Calculated properties

Crystal	Symmetry	Case	Method	Remark	Result
3-monolayer-thick WSe2 film stacked as AbA BaB AbA	-	stacking listed bottom to top, anions in uppercase	rev-vdW-DF2	not checked against measurements; sensitive to the choice of valence shells	interlayer binding energy per interface 23.03 meV/Å²
h-BN	P63/mmc	Mg_B-H_i associate, at the measured lattice, charge -1, spin 1/2, about Cs symmetry, nucleus: N with 2 B at 1.39 to 1.40 Å and 1 Mg at 1.95 Å, 3.97 Å from the atom with the most spin, mean of 2 alike	r²SCAN on HSE06 geometries	this charge is never the stable one	¹⁴N quadrupole coupling constant e²qQ/h -2.87 MHz; ∫(ρ↑ − ρ↓) dV over the atom's Voronoi cell 0.002 electrons
a-InGaO (In:Ga = 1:5)	-	O atom (bonded to 3 Ga; 3.12 Å from the defect) at interstitial H (charge -1; as H on metal; nearest metals Ga at 1.7 Å, Ga at 1.8 Å, Ga at 2.7 Å, Ga at 3.2 Å and Ga at 3.2 Å)	DFT (r2SCAN)	such values missed their lab check; a learned potential made the glass; usually not the lowest form at this charge	electric quadrupole coupling constant C_Q of the O-17 nucleus 4.10 MHz; quadrupole asymmetry parameter η 0.59
NiCl2 (10-14)	-	ligand transfer Cl* + Hdmae → dmae* + HCl (dmae = 2-dimethylaminoethoxide), which hands dmae to a top Ni atom (originally bonded to 5 Cl), surface area of 1.44 nm² per cell	rev-vdW-DF2//r²SCAN+rVV10	not checked against measurements; the product has a lower form	overall reaction energy, separated reactants to separated products -0.29 eV; desorption energy (E_des) of the gas-phase product 0.30 eV
reaction RuCp2* → Ru(Cp)* + (Cp)* on Ru(0001) precovered with 10.1 O per nm²	-	in-plane cell area 1.59 nm²	harmonic transition-state theory on r²SCAN+rVV10//rev-vdW-DF2	the same calculation in rev-vdW-DF2 missed its lab check on clean surfaces' barriers; DFT didn't follow the whole path; may be too fast, as any rise to the separated fragments isn't counted	log10 of the forward rate coefficient in s⁻¹ at 200 °C -9.6; log10 of the forward rate coefficient in s⁻¹ at 300 °C -5.6; log10 of the forward rate coefficient in s⁻¹ at 400 °C -2.7
Ga DB (As_2O back-bonded) near Al2O3/GaAs(001) with Ga termination	-	0.8 Å into the GaAs from interface 1, the upper cation-terminated (001) face of GaAs against Al2O3, total charge 0, reaction: among the atoms of Ga-H + HF, a step that breaks Ga-H, Al-O, Al-O, O-Al and F-H and forms Ga-O, O-Al, O-Al, Al-F, Al-F, Al-O, Al-O and H-H	RPBE	one path at one site in one model; a more direct path may be much lower; not checked against measurements	transition-state energy E_TS referenced to the isolated neutral passivated dangling bond and HF(g) 1.46 eV
clean (100)-oriented TiN surface	-	surface Ti atom (bonded to 5 N, and to Cl of the adsorbate; level with the adsorbate-free surface's top heavy atom; one of 4 alike) beside intact adsorbed SnCl4, surface coverage 0.86 nm⁻²	r²SCAN on r²SCAN+rVV10 geometries	-	ground-state QTAIM charge of Ti 1.88 e; Bader charge on core-ionised Ti, counting the hole's positive charge 1.50 e
reaction Ni(CH3C(CH2)CH3)(tmeda)Cl* → Ni(tmeda)Cl* + CH3C(CH2)CH3* on Al-terminated NiAl(100)	-	tmeda: tetramethylethylenediamine	harmonic transition-state theory on optB88-vdW//rev-vdW-DF2	the same calculation in rev-vdW-DF2 missed its lab check on barriers; no saddle, as the path falls straight to the products; a reactant or product has no intact minimum	log₁₀(k_−1/s⁻¹), reverse step, per site with θ = 1 for each reacting adsorbate, T = 300 °C -5.5
adsorbed Al(C2H5)Cl → adsorbed Al(C2H5) + adsorbed Cl on θ-CuAl2(101) with Al/Cu termination	-	-	harmonic transition-state theory on optB88-vdW//rev-vdW-DF2	the same calculation in rev-vdW-DF2 missed its lab check on barriers; the surface itself rearranges	log10 of the forward rate coefficient in s⁻¹ at 200 °C 8.8; log10 of the forward rate coefficient in s⁻¹ at 300 °C 9.4; log10 of the forward rate coefficient in s⁻¹ at 400 °C 9.8; log₁₀(k_−1/s⁻¹), reverse step, per site with θ = 1 for each reacting adsorbate, T = 300 °C 10.0
amorphous 2:1:3 indium-gallium-zinc oxide	-	Ga atom (bonded to 4 O; 3.67 Å from the defect) at an O vacancy holding one H (charge +1; as H on metal; the missing O was bonded to 2 In and 2 Zn; nearest metals Zn at 2.0 Å, In at 2.3 Å, In at 2.3 Å, Zn at 3.0 Å and Zn at 3.1 Å)	LAK on r²SCAN geometries	such values missed their lab check; a learned potential made the glass	⁷¹Ga QCC (C_Q) -8.8 MHz
bare Cu2O(111)	-	O atom (bonded to H and C; donating an H bond to O) of intact adsorbed hexafluoroacetylacetone (enol), coverage 0.81 per nm²	r²SCAN ΔSCF on r²SCAN+rVV10 geometries	not checked against measurements; another termination may be more stable; the surface is metastable, as it has a lower form; includes a rearrangement of the slab; at best metastable, as a reacted form is lower	O 1s XPS binding-energy shift w.r.t. O bonded to H and C in gas-phase 1,1,1,5,5,5-hexafluoro-2,4-pentanedione (Hhfac) -2.78 eV; initial-state part of the O 1s shift (relative to O bonded to H and C in gaseous Hhfac) -1.32 eV; final-state (screening) part of the O 1s shift (relative to O bonded to H and C in gaseous Hhfac) -1.46 eV
α-cristobalite SiO2(101) with a single-silanol density of 4.9 nm⁻²	-	band of the rock of CH3 bonded to C (mixed with the C-C stretch of CH3 bonded to C; symmetric N-C stretch of CH2 bonded to C and N; the 3rd highest in wavenumber of 7 such; one mode per cell) at the reacting site after the step O-H* + Hf(NEt2)4 → O-Hf(NEt2)3* + HNEt2, in-plane cell area of 1.6 nm²	rev-vdW-DF2	not checked against measurements; the product may have lower forms	IR intensity per cell with the field normal to the surface 0.4 km/mol
SiH3(NiPr2) adsorbed on the clean Pd(111) surface	-	adsorbed without dissociation, 0.95/nm²	vdW-DF2	the same calculation in r2SCAN+rVV10 missed its lab check; at best metastable, as a reacted form is lower in r2SCAN+rVV10	adsorption energy, negative when adsorption is favourable -0.69 eV
gaseous NbHEt4	-	name: tetraethylhydridoniobium	ωB97M-V//ωB97X-D3(BJ)	-	contribution of carbon 2p atomic orbitals to the molecular orbital that loses an electron on vertical ionization 64 %; contribution of hydrogen 1s atomic orbitals to the molecular orbital that loses an electron on vertical ionization 16 %; contribution of niobium 4d atomic orbitals to the molecular orbital that loses an electron on vertical ionization 13 %; r_rms (ionized orbital, vertical ionization) 2.0 angstrom
deposition reaction W(C6H6)2 + 6 H2 → W + 6 C2H4 (solid W, all other species gaseous)	-	-	optB88-vdW//rev-vdW-DF2	this method missed its lab check, putting depositions too far uphill	ZPE-uncorrected reaction energy (electronic energies only) -1.27 eV; ΔG at 200 °C with each gas at 1 bar -0.96 eV; ΔG at 300 °C with each gas at 1 bar -1.06 eV; ΔG at 400 °C with each gas at 1 bar -1.15 eV
m-ZrO2	-	F_O-Sr_Zr associate, charge 0, spin 1/2, on the O site with 3 Zr at a mean 2.09 Å, about C1 symmetry, nucleus: Sr with 1 F at 2.30 Å and 6 O at 2.32 to 2.48 Å, part of the defect, 2.38 Å from the atom with the most spin	r²SCAN on HSE06 geometries	this charge is never the stable one	C_Q(⁸⁷Sr) -67.1 MHz; ∫(ρ↑ − ρ↓) dV over the atom's Voronoi cell 0.017 electrons
the reaction Ti(CH3)2Cp2* → Ti(CH2)(CH3)Cp2* + H* on Si/Ti-terminated Ti5Si3(0001)	-	-	harmonic transition-state theory on optB88-vdW//rev-vdW-DF2	the same calculation in rev-vdW-DF2 missed its lab check on barriers; a bond is so stretched that an adsorbate may be little more than its pieces; the program warned about an electronic state; an adsorbate's ring lies on the surface, and has nearly left its metal; only an estimate, as no saddle converged	log₁₀(k_−1/s⁻¹), reverse step, per site with θ = 1 for each reacting adsorbate, T = 300 °C -6.9
cubic Sc2O3	Ia-3	point defect Mg_Sc, Sc site in a shell of 6 O, mean radius 2.12 Å, charge states +1 and 0 with net moments of 2 μB and 1 μB respectively	HISS	the same atoms are lower as another defect; from an extrapolated curve; such values missed their lab check	structural relaxation energy of the q = +1 state from the atomic positions of the q = 0 state 1.39 eV; Huang–Rhys factor in charge state +1, starting from the geometry of charge state 0 28
NH2 adsorbed on Ge(111), with one Cl on each top Ge atom	-	coverage 0.80 per nm², intact	r²SCAN+rVV10	distant slab atoms move, so it may depend on the cell's size	shortest bond from adsorbate N to surface Ge 1.89 angstrom; shortest N-H···Cl hydrogen bond length, from adsorbate H to acceptor Cl 2.44 angstrom; largest change in N-H bond length on adsorption -0.003 angstrom
amorphous In-Ga-Zn oxide (In:Ga:Zn = 1:2:1)	-	In atom (bonded to 6 O; to 5 O without the defect; 2.69 Å from the defect) at interstitial H (charge -1; as a hydroxyl; nearest metals In at 2.7 Å, In at 2.9 Å, Ga at 3.1 Å, Ga at 3.2 Å and In at 3.2 Å)	LAK on r²SCAN geometries	such values missed their lab check, which had only other elements; a learned potential made the glass; metals trap two of the electrons, and in HSE06 such forms are almost never as stable as charge +1; includes a lasting rearrangement of the glass	indium-115 quadrupolar coupling C_Q -157 MHz
V_O near the Al2O3/InAs(001) interface (In-terminated InAs)	-	InAs side of interface 2 between the lower cation-terminated InAs(001) surface and Al2O3, depth 0.2 Å, site bonded to 1 Al and 2 In	hybrid DFT (HSE06)	one site in one model	total spin magnetic moment (q = +2) 0.00 μ_B; shortest distance between neighbouring atoms across the vacancy, Al-In, charge state +2 4.69 angstrom
zircon (ZrSiO4)	-	point defect Al_Si, net magnetization 1 μB (q = 0), 0 μB (q = -1)	HSE06 + one-dimensional multiphonon theory	the same atoms are lower as another defect; the carrier changes its orbital on the way; from an extrapolated curve; near or past the s-wave limit, so it only shows fast capture; such values missed their lab check badly, and real capture can be far faster	hole capture cross section by direct multiphonon emission at room temperature for the defect in charge state -1 4.2e-13 cm²; hole capture cross section by direct multiphonon emission at 150 K for the defect in charge state -1 6.4e-13 cm²; hole capture cross section by direct multiphonon emission at 450 K for the defect in charge state -1 3.4e-13 cm²; hole capture coefficient C_p at room temperature by direct multiphonon capture, initial charge state -1 2.5e-06 cm³/s; activation energy of the hole capture cross section near 300 K for charge state -1 -0.01 eV
Cu substituting for Si at the B20 CoSi(001)/Ti-terminated TiN(111) coincidence interface	-	one solute atom per 1.15 nm², with TiN strained 1.5% and -2.4% to fit a 6:15 surface-cell match at 0° rotation	DFT (PBEsol)	the same calculation in r2SCAN missed its lab check; an idealized interface, with no sites tried inside the TiN; the interface was relaxed in a higher electronic state; the conductor would break within itself first	Rice-Wang change in work of separation per solute atom, solute on the CoSi fracture surface (negative if embrittling) 0.57 eV
wurtzite AlN	-	point defect Ta_Al, charge 0, spin 1, about C3v symmetry, nucleus: N with 3 Al at 1.87 to 1.88 Å and 1 Ta at 2.21 Å, 2.21 Å from the atom with the most spin	PBEsol on HSE06 geometries	-	isotropic ¹⁴N hfcc -2.64 MHz; axial part b of the ¹⁴N hyperfine interaction (A∥ = a_iso + 2b) -0.77 MHz; ¹⁴N quadrupole coupling constant e²qQ/h 0.51 MHz; ∫(ρ↑ − ρ↓) dV over the atom's Voronoi cell 0.089 electrons